formula	space group	method	result
SrBePH	P3m1, no. 156	PBEsol	Debye temperature from elastic wave velocities 532.2 K
Lu2N	R-3m, no. 166	HISS	calculated VBM–CBM gap 0.0 eV